DFT results

Within r2SCAN+rVV10 on rev-vdW-DF2 geometries, an ordered monolayer of the thiol C4H10S (R-SH → RS* + ½ H2, R = butyl) on Re(0001) (clean surface) (remark: not checked against measurements; a small difference, which magnifies errors) is found to have a differential reaction energy per molecule from 3.81 to 4.36 molecules/nm² (negative = favorable) of -2.4 eV and a differential reaction energy per molecule from 4.36 to 5.08 molecules/nm² (negative = favorable) of -1.6 eV. An ordered monolayer of the alkyne C6H10 (R-C≡CH → RCC* + ½ H2, R = butyl) on Au(111) (clean surface) was studied in rev-vdW-DF2 (remark: not checked against measurements; without the herringbone reconstruction; a small difference, which magnifies errors), where its differential reaction energy per molecule from 3.92 to 4.58 molecules/nm² (negative = favorable) equals 0.2 eV and its differential reaction energy per molecule from 4.58 to 5.49 molecules/nm² (negative = favorable) equals 0.2 eV. An ordered monolayer of the thiol C12H26S (R-SH → RS* + H*, R = dodecyl, H* on a surface anion) on bare tetragonal SrTiO3(001), SrO-ended was studied in r2SCAN+rVV10 on rev-vdW-DF2 geometries (remark: not checked against measurements; a small difference, which magnifies errors; at one density or more, protons moved, so the layer isn't quite the equation's product), where its differential reaction energy per molecule from 3.30 to 4.95 molecules/nm² (negative = favorable) equals -1.9 eV. An ordered monolayer of the sulfonic acid C12H26O3S (R-SO3H → RSO3* + H*, R = dodecyl, H* on a surface anion) on bare rutile GeO2(110) was studied in rev-vdW-DF2 (remark: not checked against measurements; sensitive to the slab's thickness; a small difference, which magnifies errors; at one density or more, not every molecule is bonded to the surface), where its differential reaction energy per molecule from 3.74 to 4.20 molecules/nm² (negative = favorable) equals -1.0 eV. An ordered monolayer of the alkyne C6H10 (Ge-H* + R-C≡CH → Ge-CH=CHR*, R = butyl) on hydrogen-terminated germanium (111) surface with a single hydrogen atom on every outermost germanium atom was studied in rev-vdW-DF2 (remark: not checked against measurements; a small difference, which magnifies errors), where its differential reaction energy per molecule from 3.61 to 4.81 molecules/nm² (negative = favorable) equals -2.4 eV. Within rev-vdW-DF2, an ordered monolayer of C6H6O (R-OH → RO* + ½ H2, R = phenyl) on Ta(110) (clean surface) (remark: not checked against measurements; a small difference, which magnifies errors; at one density or more, a ring has leant over, and binds through its carbons) is found to have a differential reaction energy per molecule from 3.72 to 4.35 molecules/nm² (negative = favorable) of -1.9 eV and a differential reaction energy per molecule from 4.35 to 5.21 molecules/nm² (negative = favorable) of -0.1 eV. Within optB88-vdW on rev-vdW-DF2 geometries, an ordered monolayer of the sulfonic acid C8H18O3S (R-SO3H → RSO3* + H*, R = octyl, H* on a surface anion) on clean rutile TiO2 (110) surface (remark: not checked against measurements; sensitive to the slab's thickness; a small difference, which magnifies errors) is found to have a differential reaction energy per molecule from 2.61 to 3.49 molecules/nm² (negative = favorable) of -2.2 eV. Within r2SCAN+rVV10 on rev-vdW-DF2 geometries, an ordered monolayer of the alkyne C6H10 (R-C≡CH → RCC* + ½ H2, R = butyl) on Pt(111) (clean surface) (remark: not checked against measurements; a small difference, which magnifies errors; at one density or more, includes a rearrangement of the surface) is found to have a differential reaction energy per molecule from 3.75 to 4.28 molecules/nm² (negative = favorable) of -1.8 eV and a differential reaction energy per molecule from 4.28 to 5.00 molecules/nm² (negative = favorable) of -1.7 eV. An ordered monolayer of the amine C6H7N (R-NH2 → RNH2*, R = phenyl) on bare CoSi2(111), ending in a Si-Co-Si trilayer was studied in BEEF-vdW on rev-vdW-DF2 geometries (remark: not checked against measurements; a small difference, which magnifies errors; at one density or more, not every molecule is bonded to the surface), where its differential reaction energy per molecule from 3.28 to 4.10 molecules/nm² (negative = favorable) equals 0.0 eV. An ordered monolayer of the aminosilane C15H36N2Si (O-H* + R-SiMe2(NMe2) → O-SiMe2R* + HNMe2, R = 11-aminoundecyl) on OH-saturated 4H-SiC(0001), each outermost Si carrying one OH was studied in r2SCAN+rVV10 on rev-vdW-DF2 geometries (remark: not checked against measurements; on the hexagonally stacked one of this polytype's two terraces; a small difference, which magnifies errors), where its differential reaction energy per molecule from 2.04 to 2.44 molecules/nm² (negative = favorable) equals 0.1 eV and its differential reaction energy per molecule from 2.44 to 3.05 molecules/nm² (negative = favorable) equals -1.2 eV. Within optB88-vdW on rev-vdW-DF2 geometries, an ordered monolayer of the alkyne C14H26 (R-C≡CH → RCC* + ½ H2, R = dodecyl) on clean RuAl(110) surface (remark: not checked against measurements; r2SCAN+rVV10's magnetism here may be an artefact; a small difference, which magnifies errors) is found to have a differential reaction energy per molecule from 3.19 to 3.99 molecules/nm² (negative = favorable) of -4.0 eV and a differential reaction energy per molecule from 3.99 to 5.32 molecules/nm² (negative = favorable) of -2.4 eV. Within BEEF-vdW on rev-vdW-DF2 geometries, an ordered monolayer of the carboxylic acid C5H10O2 (R-COOH → RCOO* + H*, R = butyl, H* on a surface anion) on bare β-Ga2O3(010) (remark: not checked against measurements; the uncoated surface has a lower, rebuilt form; a small difference, which magnifies errors) is found to have a differential reaction energy per molecule from 1.46 to 2.91 molecules/nm² (negative = favorable) of -2.0 eV and a differential reaction energy per molecule from 2.91 to 4.37 molecules/nm² (negative = favorable) of -1.7 eV. Within BEEF-vdW on rev-vdW-DF2 geometries, an ordered monolayer of the sulfonic acid C4H10O3S (R-SO3H → RSO3* + H*, R = butyl, H* on a surface anion) on clean MgO(100) surface (remark: not checked against measurements; a small difference, which magnifies errors) is found to have a differential reaction energy per molecule from 3.25 to 3.79 molecules/nm² (negative = favorable) of 0.7 eV and a differential reaction energy per molecule from 3.79 to 4.55 molecules/nm² (negative = favorable) of -3.0 eV. Within optB88-vdW on rev-vdW-DF2 geometries, an ordered monolayer of the phosphonic acid C7H9O3P (R-PO(OH)2 → RPO3H* + ½ H2, R = benzyl) on clean TiN(100) surface (remark: not checked against measurements; a small difference, which magnifies errors) is found to have a differential reaction energy per molecule from 3.20 to 3.74 molecules/nm² (negative = favorable) of -4.5 eV and a differential reaction energy per molecule from 3.74 to 4.48 molecules/nm² (negative = favorable) of -3.4 eV. An ordered monolayer of the phosphonic acid C12H11O3P (R-PO(OH)2 → RPO3H* + H*, R = biphenyl-4-yl, H* on a surface anion) on bare rutile SnO2(110) was studied in r2SCAN+rVV10 on rev-vdW-DF2 geometries (remark: not checked against measurements; sensitive to the slab's thickness; a small difference, which magnifies errors; at one density or more, a proton has passed between the heads, so the equation gives their average form; at one density or more, protons moved, so the layer isn't quite the equation's product), where its differential reaction energy per molecule from 2.33 to 3.11 molecules/nm² (negative = favorable) equals -2.8 eV. Within BEEF-vdW on rev-vdW-DF2 geometries, an ordered monolayer of the carboxylic acid C12H22O2 (R-COOH → RCOO* + ½ H2, R = undec-10-enyl) on clean NiAl(110) surface (remark: not checked against measurements; a small difference, which magnifies errors) is found to have a differential reaction energy per molecule from 3.46 to 4.33 molecules/nm² (negative = favorable) of -2.4 eV.